First-principles data

When rhombohedral perovskite lanthanum aluminate (under uniaxial strain of +2.4% in the [1-100] direction) is calculated with DFT (PBEsol), the strain energy per atom is 5.333 meV per atom and the tension-positive uniaxial stress is 6.878 GPa.

We ran r2SCAN meta-GGA on wurtzite zinc sulfide (space group #186) (under uniaxial strain of +2.4% in the [11-20] direction) and found that its strain energy per atom is 3.113 meV per atom and its tension-positive uniaxial stress is 2.243 GPa.

We ran SevenNet-l3i5 (machine-learned potential) on AlN (aluminum nitride) (space group #216) ((001)-plane biaxial strain: +2%) and found that its strain energy per atom is 6.461 meV per atom and its average in-plane stress (σ_xx + σ_yy)/2 (tensile > 0) is 4.722 GPa.

When magnesium aluminate spinel ((110) biaxial strain, ε_∥ = -3%, ε_⊥ = 0) is calculated with rigid-ion Morse (force field), the strain energy per atom is 27.48 meV per atom and the average in-plane stress (σ_xx + σ_yy)/2 (tensile > 0) is -16.62 GPa.

We ran r2SCAN meta-GGA on Rh2O3(II)-type gallium oxide (under uniaxial strain of +2% in the [001] direction) and found that its strain energy per atom is 3.317 meV per atom and its tension-positive uniaxial stress is 5.540 GPa.

When Hf3Ge3N8 (space group #166) ((11-20)-plane biaxial strain: +1.5%) is calculated with r2SCAN meta-GGA, the strain energy per atom is 6.490 meV per atom and the average in-plane stress (σ_xx + σ_yy)/2 (tensile > 0) is 5.881 GPa.

We ran r2SCAN meta-GGA on CdZn2S3 (space group #119) ((001) biaxial strain, ε_∥ = +3%, ε_⊥ = 0) and found that its strain energy per atom is 16.32 meV per atom and its average in-plane stress (σ_xx + σ_yy)/2 (tensile > 0) is 4.028 GPa.

We ran r2SCAN meta-GGA on CuBiOTe (space group #129) (under uniaxial strain of +0.75% in the [100] direction) and found that its strain energy per atom is 0.373 meV per atom and its tension-positive uniaxial stress is 0.776 GPa.

We ran DFT (PBEsol) on AlBN2 (space group Pmc21) (-3.6% biaxial strain in the (100) plane, other dimensions held) and found that its strain energy per atom is 50.72 meV per atom and its average in-plane stress (σ_xx + σ_yy)/2 (tensile > 0) is -29.85 GPa.

We ran r2SCAN meta-GGA on ZnSnP2 (space group P-4m2) (+2% biaxial strain in the (001) plane) and found that its strain energy per atom is 6.285 meV per atom and its average in-plane stress (σ_xx + σ_yy)/2 (tensile > 0) is 2.231 GPa.

When Na2Pd3O4 (space group #71) (under uniaxial strain of +1% in the [001] direction) is calculated with r²SCAN+D3(BJ), the strain energy per atom is 0.443 meV per atom and the tension-positive uniaxial stress is 1.175 GPa.

When MgCa2F6 (space group #162) (under uniaxial strain of -1.5% in the [0001] direction) is calculated with r2SCAN meta-GGA, the strain energy per atom is 0.487 meV per atom and the tension-positive uniaxial stress is -0.782 GPa.

When YAl2 (yttrium dialuminide) (space group #191) ((0001)-plane biaxial strain: -1%) is calculated with DFT-LDA (remark: doubtful), the strain energy per atom is 2.207 meV per atom.

We ran r²SCAN+SOC on Pb3SnS4 (space group #12) ((001)-plane biaxial strain: +1.5%) and found that its strain energy per atom is 3.272 meV per atom and its average in-plane stress (σ_xx + σ_yy)/2 (tensile > 0) is 1.418 GPa.

When Ruddlesden-Popper Ba2ZrO4 (space group I4/mmm) (+2.25% shear strain between [110] and [001]) is calculated with rigid-ion Morse (force field), the strain energy per atom is 0.801 meV per atom and the shearing stress is 0.670 GPa.

When LaInO3 (lanthanum indate) (space group #194) ((0001)-plane biaxial strain: +1.2%) is calculated with r2SCAN meta-GGA, the strain energy per atom is 2.415 meV per atom and the average in-plane stress (σ_xx + σ_yy)/2 (tensile > 0) is 2.192 GPa.

When ordered Sn0.375Si0.125Ge0.5 (space group #8) (under uniaxial strain of +3% in the [001] direction) is calculated with PET-OMat-S (machine-learned potential), the strain energy per atom is 5.125 meV per atom and the tension-positive uniaxial stress is 1.976 GPa.

When TlInCl3 (space group #146) ((0001)-plane biaxial strain: -0.75%) is calculated with DFT (PBEsol), the strain energy per atom is 0.207 meV per atom and the average in-plane stress (σ_xx + σ_yy)/2 (tensile > 0) is -0.137 GPa.

We ran r2SCAN meta-GGA on FrK4Br5 (space group #71) (under uniaxial strain of +2.4% in the [010] direction) and found that its strain energy per atom is 2.059 meV per atom and its tension-positive uniaxial stress is 0.656 GPa.

When beta-GaS (space group P63/mmc) (-0.75% uniaxial strain along [0001]) is calculated with r²SCAN+D3(BJ), the strain energy per atom is 0.225 meV per atom and the tension-positive uniaxial stress is -0.226 GPa.

We ran DFT (PBEsol) on CsVOBrCl3 (space group #1) ((100)-plane biaxial strain: -2%) and found that its strain energy per atom is 0.961 meV per atom and its average in-plane stress (σ_xx + σ_yy)/2 (tensile > 0) is -0.292 GPa.

We ran rigid-ion Morse (force field) on Li2O (space group Fm-3m) (+1.6% uniaxial strain along [110]) and found that its strain energy per atom is 0.971 meV per atom and its tension-positive uniaxial stress is 2.364 GPa.

We ran PET-MAD-S 1.6 (machine-learned potential) on Al3InSe4 (space group Pm-3m) (+0.8% uniaxial strain along [110]) and found that its strain energy per atom is 0.212 meV per atom and its tension-positive uniaxial stress is 0.464 GPa.

When α-quartz silica ((0001)-plane biaxial strain: +1%) is calculated with DFT (PBEsol), the strain energy per atom is 0.628 meV per atom and the average in-plane stress (σ_xx + σ_yy)/2 (tensile > 0) is 0.757 GPa.